Simulation summary

We ran DFT-LDA on InP (indium phosphide) and found that its hole eff. mass (directional harmonic avg.) is 0.084 m0. Measurements on it find a hole mass of 0.6 m_e (zincblende).